Calculated properties

rVV10 gives a 2D sheet of S3Se2Sn3Te (Cm) (2 ML) a cleavage energy of 0.39 J/m².

SCAN+rVV10 gives Ca3Cu8Ga3 (P-1) a density of states within about 0.4 eV of the Fermi level of 0.393 states/eV per atom.